formula  theory  remark  valence offset (film less substrate) [eV]  conduction offset (film less substrate) [eV]
HfO₂ (010) (Pbca) with a c-BN (100) overlayer  r2SCAN+rVV10 with HSE06 band edges  -  3.14  2.92
cubic CdTe (110) with a tetragonal InGaSb₂ (100) [zincblende (110)] overlayer  r2SCAN+rVV10 with HSE06 band edges  not checked against measurements  0.76  -0.42